With HSE06 on r2SCAN geometries, we obtain for bulk SiGe (F-43m) in which 3.12% of the germanium sites are occupied by zinc (impurity density 7.3×10²⁰ cm⁻³) (ordered alloy, periodic array of neutral dopants, at the undoped r2SCAN lattice, no spin-orbit coupling) (remark: not checked against measurements) a VBM energy of the doped crystal relative to the pristine VBM, after alignment at the host cores of 0.300 eV, a VBM spectral weight of 85 %, a zinc character of the valence band edge of 6.3 %, a CBM energy of the doped crystal relative to the pristine CBM, after alignment at the host cores of 0.082 eV, a conduction-band-edge spectral weight after doping of 98 % and a Zn character of the CBM of 0.8 %.
Calculations on an N atom (in a molecule with no bond to the surface; bonded to 2 H and C; accepting an H bond from O, donating an H bond to O) of intact adsorbed MeNH2 on a-SiO<sub>2</sub> (4.1 OH/nm²) (coverage 0.69 per nm²) with r2SCAN+rVV10 (remark: one small patch, and a learned potential made the glass; the surface is metastable, as it has a lower form) yield a nitrogen–hydrogen bond length of 1.02 angstrom, a nitrogen–carbon bond length of 1.47 angstrom, a H···acceptor distance of the hydrogen bond accepted from O of 1.47 angstrom, a H···A contact length of the donated hydrogen bond (A = O) of 2.08 angstrom and a vertical offset Δz from the highest non-H atom of the pre-adsorption surface of -0.5 angstrom.
Calculations on HgI<sub>2</sub> (solid) (layered structure, space group P42/nmc, 2 formula units per primitive cell) with PBE0-D4//rev-vdW-DF2 (remark: the same calculation in rev-vdW-DF2 missed its lab check on differences between like compounds; melting and decomposition are ignored; the volume may be wrong, to judge by measurements) yield a decadic logarithm of the saturation pressure p<sub>sat</sub> in Pa at 25 °C of -4.1, a decadic logarithm of the saturation pressure p<sub>sat</sub> in Pa at 100 °C of -0.7, a decadic logarithm of the saturation pressure p<sub>sat</sub> in Pa at 150 °C of 0.9, a decadic logarithm of the saturation pressure p<sub>sat</sub> in Pa at 200 °C of 2.2 and an equilibrium sublimation temperature at p = 1 Torr of 471 K.
Calculations on the F<sub>O</sub>–Ga<sub>Zr</sub> center in baddeleyite (ZrO<sub>2</sub>) (charge -1, spin 1/2, on the O site with 3 Zr at a mean 2.09 Å, about C1 symmetry, nucleus: Zr with 7 O at 2.03 to 2.30 Å, 3.44 Å from the atom with the most spin) with HSE (remark: this charge is never the stable one; the isotropic part lacks core polarization) yield an axial hyperfine parameter b of ⁹¹Zr (defined by A∥ = a + 2b) of 0.48 MHz.
With r2SCAN+rVV10 with PBEsol's Born charges and ε∞, we obtain for (Pb, Ta) co-doped rutile TiO<sub>2</sub> with 1 Pb and 2 Ta on Ti sites in 16 formula units (lowest arrangement found, stress-free, space group P1, the ideal rutile cell's axes a ≤ b, single domain at 0 K and fixed strain) (remark: this method missed its lab check; the rutile cell can't hold a distortion that may lower it; the cell is polar, so this may be a frozen ferroelectric's response; the gap is narrow, which makes responses unsure; undoped rutile TiO2 comes out much too soft) a minimum principal static relative permittivity of 78.3, a median eigenvalue of the static permittivity tensor ε<sub>s</sub> of 208 and a maximum static dielectric eigenvalue ε<sub>max</sub> of 321.
Calculations on a substrate-free layer, 1.12 nm thick, parallel to the (111) plane of RuAl in Pm-3m (13 atomic layers, both faces Al-terminated, with 6.5 O atoms/nm² adsorbed in an ordered layer on the top face, 300 K, current along [10-1]) with RPBE on rescaled r2SCAN geometries (remark: not checked against measurements) yield a ballistic conductance per unit width at E − E<sub>F</sub> = -0.2 eV of 12.0 G₀/nm, a ballistic conductance per unit width at E − E<sub>F</sub> = -0.1 eV of 11.4 G₀/nm, a ballistic conductance per unit width at E − E<sub>F</sub> = +0.1 eV of 9.73 G₀/nm and a ballistic conductance per unit width at E − E<sub>F</sub> = +0.2 eV of 8.57 G₀/nm.
With r²SCAN, we obtain for the 14 O atoms (those within 4 Å of the defect) at an O vacancy holding two H (charge 0; as two H on metals; the missing O was bonded to 2 In and 2 Zn; nearest metals Zn at 2.0 Å, In at 2.1 Å, Zn at 2.5 Å, In at 2.7 Å and In at 3.4 Å) in amorphous indium-zinc oxide (1:1 In:Zn) (remark: not checked against measurements; a learned potential made the glass; the structure isn't a minimum in HSE06) a mean initial-state chemical shift in O 1s binding energy with respect to the same sites in the defect-free host of -0.12 eV.
With rev-vdW-DF2, we obtain for atomic N adsorbed on Ir(111) precovered with 7.8 Cl per nm² (1.03 nm² cell) (remark: this method missed its lab check on clean surfaces; the layer rearranges into a higher form than its reference, and a lower one may exist; the search may have missed a lower arrangement of the layer) a formation energy with NH<sub>3</sub>(g) and H<sub>2</sub>(g) as reference states of 1.51 eV and a change in adsorption energy relative to the clean surface (positive = weaker binding) of 1.01 eV.
With optB86b-vdW on r2SCAN geometries, we obtain for vacancy-mediated Hf diffusion in V<sub>2</sub>N in P-31m (on V's site, paired with a vacancy of V, rich limits set by the pure elements or spontaneous vacancies, ignoring other compounds) (remark: the same calculation in r2SCAN missed its lab check; diffusion in real samples may be far faster) a diffusion activation energy at the equilibrium vacancy concentration under V-rich conditions of 5.22 eV and a diffusion activation energy at the equilibrium vacancy concentration under N-rich conditions of 3.57 eV.
With r²SCAN, we obtain for a Ga atom (neighbours O at 1.86, 1.86 and 1.88 Å; H at 1.56 Å; nearest metal Ga at 3.04 Å; 1.56 Å from the defect) at an O vacancy with one H 2.8 Å away (charge -1; as H on metal; the missing O was bonded to 2 In and 2 Ga; the metals nearest to the vacant site are In at 1.8 Å, Ga at 1.9 Å, In at 2.2 Å, Ga at 2.5 Å and Ga at 3.6 Å) in amorphous In-Ga oxide (In:Ga = 2:1) (remark: not checked against measurements; a learned potential made the glass; metals trap two of the electrons, and in HSE06 such forms are almost never as stable as charge +1; includes a lasting rearrangement of the glass; without the cell's charged background, about 0.2 eV higher per unit of positive charge; with the core hole its sign may differ) an initial-state contribution to the Ga 1s binding energy shift from the average over Ga atoms in the defect-free film of -0.24 eV and an initial-state Ga 1s core-level binding energy shift relative to the same atom in the defect-free structure of -0.30 eV.
With PBEsol on HSE06 geometries, we obtain for the B<sub>Si</sub>–H<sub>i</sub> center in hafnon (HfSiO<sub>4</sub>) (charge +1, spin 1/2, about C1 symmetry) a total boron spin population of -0.01 electrons, a total hydrogen spin population of 0.00 electrons, a total hafnium spin population of -0.02 electrons, a total oxygen spin population of 1.03 electrons and a total silicon spin population of 0.00 electrons.
Calculations on a single F adatom on the Rh(110) surface with transition-state theory on RPBE with PBEsol's prefactor (remark: the same calculation in r2SCAN+rVV10 missed its lab check on barriers; only a scale, as the barrier is under 3 kT) yield a single-path hopping rate in the most favorable direction at 25 °C of 4.7e+11 s⁻¹, a single-path hopping rate in the most favorable direction at 100 °C of 8.3e+11 s⁻¹, a single-path hopping rate in the most favorable direction at 250 °C of 1.6e+12 s⁻¹ and a single-path hopping rate in the most favorable direction at 400 °C of 2.2e+12 s⁻¹.
Calculations on a RuAl(110)/FE-Hf<sub>0.5</sub>Zr<sub>0.5</sub>O<sub>2</sub>(001) (Pca2_1)/RuAl(110) junction at zero bias (short circuit) (8 cation planes thick, ordered alloy, CsCl-type RuAl strained to fit the film, abrupt single-domain model, polarization counted from cubic fluorite, with 1/2 H added for each outermost cation at its top interface, polarized away from the top interface, planes counted from the interface that the polarization points away from) with r2SCAN+rVV10 (remark: not checked against measurements) yield a mean net Bader charge on the cations of cation layer 1 of 2.52 e, a mean net Bader charge on the cations of cation layer 2 of 2.67 e, a mean net Bader charge on the cations of cation layer 3 of 2.67 e, a mean net Bader charge on the cations of cation layer 4 of 2.67 e, a mean net Bader charge on the cations of cation layer 5 of 2.67 e and a mean net Bader charge on the cations of cation layer 6 of 2.67 e.
Calculations on the F<sub>O</sub>–v<sub>Al</sub> center in rhombohedral LaAlO<sub>3</sub> (in its lowest form at each charge) with DD-r2SCAN (remark: rough, as the host's stress is far from linear; not checked against measurements) yield a relaxation volume ΔV<sub>rel</sub> of the -2 charge state, Fermi energy at the valence band edge of 6.7 Å^3, an Ω<sub>rel</sub> for q = -2 with E<sub>F</sub> at the conduction-band minimum of 9.3 Å^3, a dE_f/dε_∥ ((001) biaxial strain, tension positive, charge state -2, E<sub>F</sub> = E<sub>VBM</sub>) of -136 meV/%, a strain sensitivity of the defect formation energy under [100] uniaxial tensile stress, signed minimum over orientations (q = -2, Fermi level at VBM) of -50 meV/% and an upper limit over orientations of the formation energy vs. tensile strain slope, uniaxial stress along [100], charge -2, Fermi energy at the valence band edge of -18 meV/%.
With r2SCAN molecular dynamics, we obtain for one impact of a neutral 35 eV Ar atom on rearranged form of amorphous Si3N4 with NH2 and NH (incident along the normal, aimed at a point 0.1 Å from the highest Si atom, on a line that passes 0.60 Å from H 0.7 Å above the top and 0.66 Å from N at the top, slab at 0 K, depths below the host's highest atom, negative above it) (remark: the total energy wasn't well conserved; one trajectory, not a mean; a learned potential made the glass) a potential energy change at 241.1 fs of 15.58 eV and a potential energy change at 281.2 fs of 14.19 eV.
Calculations on a Ga atom (with a share of the trapped electrons; neighbours O at 1.88, 1.90 and 1.91 Å; nearest metal Ga at 2.56 Å; 1.63 Å from the defect) at an O vacancy with one H 2.8 Å away (charge -1; as H on metal; the missing O was bonded to 2 Ga and 2 Zn; the metals nearest to the vacant site are Ga at 1.5 Å, Ga at 1.6 Å, Zn at 2.5 Å, Zn at 2.8 Å and Ga at 3.6 Å) in amorphous InGaZnO4 of low density (5.24 g/cm³) with LAK ΔSCF on r2SCAN geometries (remark: not checked against measurements; a learned potential made the glass; metals trap two of the electrons, and in HSE06 such forms are almost never as stable as charge +1; without the cell's charged background, about 0.2 eV higher per unit of positive charge) yield a Ga 2p core-level shift (CLS) from the mean Ga binding energy in the pristine film of -0.39 eV.